DFT results

With r2SCAN, we obtain for As4 Hf1 Ni8 Zr1 (Cmmm) a density of states within about 0.4 eV of the Fermi level of 0.695 states/eV per atom.

With r2SCAN+rVV10, we obtain for Pt1 Se8 Sn2 V1 (P3̄m1) a density of states within about 0.4 eV of the Fermi level of 0.296 states/eV per atom, a spin polarisation near the Fermi level of 57.53 % and a largest spin moment on one atom of 1.605 μB.

With LDA, we obtain for Se10 Sn1 Ti4 (P3̄m1) a density of states within about 0.4 eV of the Fermi level of 0.366 states/eV per atom.

With r2SCAN+D3(BJ), we obtain for C2 P2 Ti3 V1 (P3̄m1) (+3.6% uniaxial strain along [0001]) a density of states within about 0.4 eV of the Fermi level of 0.435 states/eV per atom, an energy relative to the unstrained cell of 14.54 meV/atom and a uniaxial stress, positive in tension of 10.50 GPa.

Calculations on FePtF6 (P-31c) with r2SCAN+rVV10 yield a density of states within about 0.4 eV of the Fermi level of 0.304 states/eV per atom, a spin polarisation near the Fermi level of -99.87 % and a largest spin moment on one atom of 3.991 μB.

Calculations on Al6 Fe5 (Immm) (-1% biaxial strain in the (010) plane) with PBEsol yield a density of states within about 0.4 eV of the Fermi level of 0.850 states/eV per atom, a spin polarisation near the Fermi level of -36.91 %, a largest spin moment on one atom of 1.814 μB, an energy relative to the unstrained cell of 1.963 meV/atom and a mean in-plane stress, positive in tension of -2.572 GPa.

With HSE06, we obtain for Co2 Ni5 Pd1 Pt1 (P1̄) (P-1 order with 0% unlike pairs) (remark: doubtful: the cells may be in different spin or electronic states, so their differences needn't come from the stated change) a density of states within about 0.4 eV of the Fermi level of 0.305 states/eV per atom, a spin polarisation near the Fermi level of -35.70 % and a largest spin moment on one atom of 2.292 μB.

Calculations on Au2 Ga1 Mn1 (Pmmm) with TM yield a density of states within about 0.4 eV of the Fermi level of 0.460 states/eV per atom and a largest spin moment on one atom of 3.772 μB.

With vdW-DF3-opt2, we obtain for Zr5Se8 (R-3m) a density of states within about 0.4 eV of the Fermi level of 0.429 states/eV per atom.

With TM, we obtain for Al6 Bi1 Ga2 P6 Sb1 (Cm) (at 0.5 GPa) (remark: doubtful: the average over energy may be far from the value at the Fermi level itself, and can even change the other way) a density of states within about 0.4 eV of the Fermi level of 0.102 states/eV per atom.

Calculations on Sr2CaIrS6 (P21/c) with r2SCAN yield a density of states within about 0.4 eV of the Fermi level of 0.627 states/eV per atom.

With WC, we obtain for Al9 Mn2 Sr1 (P6/mmm) a density of states within about 0.4 eV of the Fermi level of 0.497 states/eV per atom, a spin polarisation near the Fermi level of -25.60 % and a largest spin moment on one atom of 1.284 μB.